DFT results

Calculations on a Ge-on-Sb substitution in rosiaite-type calcium metaantimonate (sublattice concentration 1/16) with r²SCAN yield a lattice constant a of 5.242 Å, a lattice constant c of 5.026 Å, a mean distance from the doped site to its 6 nearest neighbours of 1.906 Å and a change in volume per atom of -0.694 %.